Computed values

the gas-phase ligand-exchange reaction TaF5 + AlI3 → TaF4I + AlFI2 was studied in collision-limit rate theory on ωB97M-V//ωB97X-D3(BJ) (remark: not checked against measurements; no saddle was found, and the real rate may be far lower), where its upper bound on log10(k∞/cm³ molecule⁻¹ s⁻¹) at 100 °C equals -11.1, its upper bound on log10(k∞/cm³ molecule⁻¹ s⁻¹) at 200 °C equals -10.6, its upper bound on log10(k∞/cm³ molecule⁻¹ s⁻¹) at 300 °C equals -10.3 and its upper bound on log10(k∞/cm³ molecule⁻¹ s⁻¹) at 400 °C equals -10.1. the gas-phase protolysis Co(tmeda)Cl2 + N2H4 → Co(NH2NH)(tmeda)Cl + HCl (tmeda: tetramethylethylenediamine) was studied in collision-limit rate theory on r2SCAN-D4//ωB97X-D3(BJ) (remark: the same calculation in ωB97M-V missed its lab check on rates; no saddle was found, and the real rate may be far lower), where its upper bound on log10(k∞/cm³ molecule⁻¹ s⁻¹) at 100 °C equals -25.9, its upper bound on log10(k∞/cm³ molecule⁻¹ s⁻¹) at 200 °C equals -22.5, its upper bound on log10(k∞/cm³ molecule⁻¹ s⁻¹) at 300 °C equals -20.3 and its upper bound on log10(k∞/cm³ molecule⁻¹ s⁻¹) at 400 °C equals -18.7. Within collision-limit rate theory on PBE0-D3(BJ)//ωB97X-D3(BJ), the gas-phase ligand-exchange reaction MoO2Cl2 + BH3 → MoH(O)2Cl + BH2Cl (remark: not checked against measurements; no saddle was found, and the real rate may be far lower; a second search found a slower path, over a saddle) is found to have an upper bound on log10(k∞/cm³ molecule⁻¹ s⁻¹) at 100 °C of -12.2, an upper bound on log10(k∞/cm³ molecule⁻¹ s⁻¹) at 200 °C of -11.3, an upper bound on log10(k∞/cm³ molecule⁻¹ s⁻¹) at 300 °C of -10.7 and an upper bound on log10(k∞/cm³ molecule⁻¹ s⁻¹) at 400 °C of -10.3. Within collision-limit rate theory on r2SCAN-D4//ωB97X-D3(BJ) (ωB97X-V for some structures), MoCl5 + HCOOH → Mo(HCOO)Cl4 + HCl (gas-phase protonolysis) (remark: the same calculation in ωB97M-V missed its lab check on rates; no saddle was found, and the real rate may be far lower) is found to have an upper bound on log10(k∞/cm³ molecule⁻¹ s⁻¹) at 100 °C of -9.5, an upper bound on log10(k∞/cm³ molecule⁻¹ s⁻¹) at 200 °C of -9.6, an upper bound on log10(k∞/cm³ molecule⁻¹ s⁻¹) at 300 °C of -9.6 and an upper bound on log10(k∞/cm³ molecule⁻¹ s⁻¹) at 400 °C of -9.7. the gas-phase insertion MoF5 + SiH2 → Mo(SiH2F)F4 was studied in collision theory for hard spheres 5 Å across (remark: not checked against measurements; no saddle was found, and the real rate may be far lower; one step's saddle wasn't found in DFT; may be far slower at low pressure), where its upper bound on log10(k∞/cm³ molecule⁻¹ s⁻¹) at 100 °C equals -9.4, its upper bound on log10(k∞/cm³ molecule⁻¹ s⁻¹) at 200 °C equals -9.3, its upper bound on log10(k∞/cm³ molecule⁻¹ s⁻¹) at 300 °C equals -9.3 and its upper bound on log10(k∞/cm³ molecule⁻¹ s⁻¹) at 400 °C equals -9.2. the gas-phase ligand-exchange reaction AlF3 + TiCl4 → AlClF2 + TiCl3F was studied in collision-limit rate theory on CCSD(T)//ωB97X-D3(BJ) (remark: not checked against measurements; no saddle was found, and the real rate may be far lower), where its upper bound on log10(k∞/cm³ molecule⁻¹ s⁻¹) at 100 °C equals -10.0, its upper bound on log10(k∞/cm³ molecule⁻¹ s⁻¹) at 200 °C equals -9.8, its upper bound on log10(k∞/cm³ molecule⁻¹ s⁻¹) at 300 °C equals -9.7 and its upper bound on log10(k∞/cm³ molecule⁻¹ s⁻¹) at 400 °C equals -9.6. Within collision-limit rate theory on PW6B95-D3(BJ)//ωB97X-D3(BJ), the reaction ScCl3(g) + SiH3N(CH3)2(g) → Sc(N(CH3)2)Cl2(g) + SiH3Cl(g) (ligand exchange) (remark: not checked against measurements; no saddle was found, and the real rate may be far lower; the pair may be trapped as a complex) is found to have an upper bound on log10(k∞/cm³ molecule⁻¹ s⁻¹) at 100 °C of -15.1, an upper bound on log10(k∞/cm³ molecule⁻¹ s⁻¹) at 200 °C of -14.0, an upper bound on log10(k∞/cm³ molecule⁻¹ s⁻¹) at 300 °C of -13.3 and an upper bound on log10(k∞/cm³ molecule⁻¹ s⁻¹) at 400 °C of -12.7. the gas-phase ligand-exchange reaction HfI4 + AlH(CH3)2 → HfHI3 + Al(CH3)2I was studied in collision-limit rate theory on PBE0-D3(BJ)//ωB97X-D3(BJ) (remark: not checked against measurements; no saddle was found, and the real rate may be far lower), where its upper bound on log10(k∞/cm³ molecule⁻¹ s⁻¹) at 100 °C equals -12.7, its upper bound on log10(k∞/cm³ molecule⁻¹ s⁻¹) at 200 °C equals -11.7, its upper bound on log10(k∞/cm³ molecule⁻¹ s⁻¹) at 300 °C equals -11.0 and its upper bound on log10(k∞/cm³ molecule⁻¹ s⁻¹) at 400 °C equals -10.6. the gas-phase ligand exchange MoO2Br2 + AlCl3 → MoO2BrCl + AlBrCl2 was studied in collision-limit rate theory on CCSD(T)//ωB97X-D3(BJ) (remark: not checked against measurements; no saddle was found, and the real rate may be far lower), where its upper bound on log10(k∞/cm³ molecule⁻¹ s⁻¹) at 100 °C equals -10.2, its upper bound on log10(k∞/cm³ molecule⁻¹ s⁻¹) at 200 °C equals -9.9, its upper bound on log10(k∞/cm³ molecule⁻¹ s⁻¹) at 300 °C equals -9.8 and its upper bound on log10(k∞/cm³ molecule⁻¹ s⁻¹) at 400 °C equals -9.7. the gas-phase abstraction TaH3Cp2 + OH → TaH2Cp2 + H2O was studied in collision theory for hard spheres 5 Å across (remark: not checked against measurements; no saddle was found, and the real rate may be far lower), where its upper bound on log10(k∞/cm³ molecule⁻¹ s⁻¹) at 100 °C equals -9.3, its upper bound on log10(k∞/cm³ molecule⁻¹ s⁻¹) at 200 °C equals -9.2, its upper bound on log10(k∞/cm³ molecule⁻¹ s⁻¹) at 300 °C equals -9.2 and its upper bound on log10(k∞/cm³ molecule⁻¹ s⁻¹) at 400 °C equals -9.1. Within collision theory for hard spheres 5 Å across, the gas-phase reaction NH3 + Si(O)(OSiH3)2 → Si(OH)(NH2)(OSiH3)2 (second reactant: a molecular model of a silanone, which is an Si=O; surface modeled: silica) (remark: not checked against measurements; no saddle was found, and the real rate may be far lower) is found to have an upper bound on log10(k∞/cm³ molecule⁻¹ s⁻¹) at 100 °C of -9.2, an upper bound on log10(k∞/cm³ molecule⁻¹ s⁻¹) at 200 °C of -9.2, an upper bound on log10(k∞/cm³ molecule⁻¹ s⁻¹) at 300 °C of -9.2 and an upper bound on log10(k∞/cm³ molecule⁻¹ s⁻¹) at 400 °C of -9.1. Within collision-limit rate theory on ωB97M-V//ωB97X-D3(BJ), the gas-phase reaction Al(CH3CH(CH3)O)(CH3)2 + Si(OCH3)(OSiH3)3 → Al(CH3O)(CH3)2 + Si(OSiH3)3(OCH(CH3)2) (second reactant: a molecular model of a methoxy group; surface modeled: silica) (remark: not checked against measurements; no saddle was found, and the real rate may be far lower; the pair has a much lower bound form, so the molecule may stay on the site instead) is found to have an upper bound on log10(k∞/cm³ molecule⁻¹ s⁻¹) at 100 °C of -10.4, an upper bound on log10(k∞/cm³ molecule⁻¹ s⁻¹) at 200 °C of -10.3, an upper bound on log10(k∞/cm³ molecule⁻¹ s⁻¹) at 300 °C of -10.3 and an upper bound on log10(k∞/cm³ molecule⁻¹ s⁻¹) at 400 °C of -10.3. Within collision theory for hard spheres 5 Å across, the gas-phase oxidative addition IrCp + SiH4 → IrH(SiH3)Cp (remark: not checked against measurements; no saddle was found, and the real rate may be far lower; needs a change of spin, so may be far slower; may be far slower at low pressure) is found to have an upper limit of log10 of the reaction rate constant in cm³ per molecule per second (S = 0 pathway, 100 °C, P → ∞) of -9.4, an upper limit of log10 of the reaction rate constant in cm³ per molecule per second (S = 0 pathway, 200 °C, P → ∞) of -9.3, an upper limit of log10 of the reaction rate constant in cm³ per molecule per second (S = 0 pathway, 300 °C, P → ∞) of -9.3 and an upper limit of log10 of the reaction rate constant in cm³ per molecule per second (S = 0 pathway, 400 °C, P → ∞) of -9.3. Within collision-limit rate theory on PBE0-D3(BJ)//ωB97X-D3(BJ), the gas-phase protolysis AlCl3 + CH3CH(CH3)OH → Al(CH3CH(CH3)O)Cl2 + HCl (remark: the same calculation in ωB97M-V missed its lab check on rates; no saddle was found, and the real rate may be far lower; the pair may be trapped as a complex) is found to have an upper bound on log10(k∞/cm³ molecule⁻¹ s⁻¹) at 100 °C of -13.0, an upper bound on log10(k∞/cm³ molecule⁻¹ s⁻¹) at 200 °C of -12.6, an upper bound on log10(k∞/cm³ molecule⁻¹ s⁻¹) at 300 °C of -12.3 and an upper bound on log10(k∞/cm³ molecule⁻¹ s⁻¹) at 400 °C of -12.1. the gas-phase ligand-exchange reaction TiBr4 + AlCl3 → TiBr3Cl + AlBrCl2 was studied in collision-limit rate theory on ωB97M-V//ωB97X-D3(BJ) (remark: not checked against measurements; no saddle was found, and the real rate may be far lower), where its upper bound on log10(k∞/cm³ molecule⁻¹ s⁻¹) at 100 °C equals -9.7, its upper bound on log10(k∞/cm³ molecule⁻¹ s⁻¹) at 200 °C equals -9.6, its upper bound on log10(k∞/cm³ molecule⁻¹ s⁻¹) at 300 °C equals -9.6 and its upper bound on log10(k∞/cm³ molecule⁻¹ s⁻¹) at 400 °C equals -9.5. Within collision-limit rate theory on PW6B95-D3(BJ)//ωB97X-D3(BJ), the gas-phase ligand-exchange reaction ScCl3 + AlH3 → ScHCl2 + AlH2Cl (remark: not checked against measurements; no saddle was found, and the real rate may be far lower; the pair may be trapped as a complex) is found to have an upper bound on log10(k∞/cm³ molecule⁻¹ s⁻¹) at 100 °C of -16.3, an upper bound on log10(k∞/cm³ molecule⁻¹ s⁻¹) at 200 °C of -14.5, an upper bound on log10(k∞/cm³ molecule⁻¹ s⁻¹) at 300 °C of -13.2 and an upper bound on log10(k∞/cm³ molecule⁻¹ s⁻¹) at 400 °C of -12.4. the silylation channel of the gas-phase ScBr3 + SiH2Cl2 reaction leading to Sc(SiHCl2)Br2 + HBr was studied in collision-limit rate theory on CCSD(T)//ωB97X-D3(BJ) (remark: not checked against measurements; no saddle was found, and the real rate may be far lower), where its upper bound on log10(k∞/cm³ molecule⁻¹ s⁻¹) at 100 °C equals -31.2, its upper bound on log10(k∞/cm³ molecule⁻¹ s⁻¹) at 200 °C equals -26.7, its upper bound on log10(k∞/cm³ molecule⁻¹ s⁻¹) at 300 °C equals -23.7 and its upper bound on log10(k∞/cm³ molecule⁻¹ s⁻¹) at 400 °C equals -21.6. Within collision theory for hard spheres 5 Å across, the gas-phase reaction Zr(N(CH3)2)4 + Si(OH)(NH2)3 → Zr(OSi(NH2)3)(N(CH3)2)3 + HN(CH3)2 (second reactant: a molecular model of a silanol on nitride; surface modeled: silicon nitride) (remark: not checked against measurements; no saddle was found, and the real rate may be far lower; a second search found a slower path, over a saddle) is found to have an upper bound on log10(k∞/cm³ molecule⁻¹ s⁻¹) at 100 °C of -9.6, an upper bound on log10(k∞/cm³ molecule⁻¹ s⁻¹) at 200 °C of -9.5, an upper bound on log10(k∞/cm³ molecule⁻¹ s⁻¹) at 300 °C of -9.5 and an upper bound on log10(k∞/cm³ molecule⁻¹ s⁻¹) at 400 °C of -9.4. the gas-phase ligand-exchange reaction GaF3 + Al(C2H5)3 → Ga(C2H5)F2 + Al(C2H5)2F was studied in collision theory for hard spheres 5 Å across (remark: not checked against measurements; no saddle was found, and the real rate may be far lower; the pair may be trapped as a complex), where its upper bound on log10(k∞/cm³ molecule⁻¹ s⁻¹) at 100 °C equals -9.5, its upper bound on log10(k∞/cm³ molecule⁻¹ s⁻¹) at 200 °C equals -9.5, its upper bound on log10(k∞/cm³ molecule⁻¹ s⁻¹) at 300 °C equals -9.5 and its upper bound on log10(k∞/cm³ molecule⁻¹ s⁻¹) at 400 °C equals -9.4. Within collision-limit rate theory on PBE0-D3(BJ)//ωB97X-D3(BJ), the gas-phase protolysis Co(acac)2 + N2H4 → Co(NH2NH)(acac) + Hacac (Hacac: acetylacetone (enol), acac: acetylacetonate) (remark: the same calculation in ωB97M-V missed its lab check on rates; no saddle was found, and the real rate may be far lower; a ground state's spin is unsure) is found to have an upper bound on log10(k∞/cm³ molecule⁻¹ s⁻¹) at 100 °C of -26.1, an upper bound on log10(k∞/cm³ molecule⁻¹ s⁻¹) at 200 °C of -22.0, an upper bound on log10(k∞/cm³ molecule⁻¹ s⁻¹) at 300 °C of -19.4 and an upper bound on log10(k∞/cm³ molecule⁻¹ s⁻¹) at 400 °C of -17.5. Within collision-limit rate theory on PBE0-D3(BJ)//ωB97X-D3(BJ), the gas-phase ligand-exchange reaction HfCl4 + AlH(CH3)2 → HfHCl3 + Al(CH3)2Cl (remark: not checked against measurements; no saddle was found, and the real rate may be far lower) is found to have an upper bound on log10(k∞/cm³ molecule⁻¹ s⁻¹) at 100 °C of -12.6, an upper bound on log10(k∞/cm³ molecule⁻¹ s⁻¹) at 200 °C of -11.8, an upper bound on log10(k∞/cm³ molecule⁻¹ s⁻¹) at 300 °C of -11.2 and an upper bound on log10(k∞/cm³ molecule⁻¹ s⁻¹) at 400 °C of -10.8. Within collision-limit rate theory on CCSD(T)//ωB97X-D3(BJ), the gas-phase ligand exchange InCp + AlCl3 → InCl + AlCpCl2 (remark: not checked against measurements; no saddle was found, and the real rate may be far lower; one step's saddle wasn't found in DFT) is found to have an upper bound on log10(k∞/cm³ molecule⁻¹ s⁻¹) at 100 °C of -15.5, an upper bound on log10(k∞/cm³ molecule⁻¹ s⁻¹) at 200 °C of -14.1, an upper bound on log10(k∞/cm³ molecule⁻¹ s⁻¹) at 300 °C of -13.1 and an upper bound on log10(k∞/cm³ molecule⁻¹ s⁻¹) at 400 °C of -12.5. the gas-phase reaction Al(CH3)3 + Si(O)(OSiH3)2 → Al(OSi(CH3)(OSiH3)2)(CH3)2 (second reactant: a molecular model of a silanone, which is an Si=O; surface modeled: silica) was studied in collision theory for hard spheres 5 Å across (remark: not checked against measurements; no saddle was found, and the real rate may be far lower), where its upper bound on log10(k∞/cm³ molecule⁻¹ s⁻¹) at 100 °C equals -9.5, its upper bound on log10(k∞/cm³ molecule⁻¹ s⁻¹) at 200 °C equals -9.4, its upper bound on log10(k∞/cm³ molecule⁻¹ s⁻¹) at 300 °C equals -9.4 and its upper bound on log10(k∞/cm³ molecule⁻¹ s⁻¹) at 400 °C equals -9.4. Within collision-limit rate theory on r2SCAN-D4//ωB97X-D3(BJ), the gas-phase ligand-exchange reaction NbF5 + Zn(C2H5)2 → Nb(C2H5)F4 + Zn(C2H5)F (remark: not checked against measurements; no saddle was found, and the real rate may be far lower) is found to have an upper bound on log10(k∞/cm³ molecule⁻¹ s⁻¹) at 100 °C of -14.4, an upper bound on log10(k∞/cm³ molecule⁻¹ s⁻¹) at 200 °C of -13.2, an upper bound on log10(k∞/cm³ molecule⁻¹ s⁻¹) at 300 °C of -12.5 and an upper bound on log10(k∞/cm³ molecule⁻¹ s⁻¹) at 400 °C of -11.9.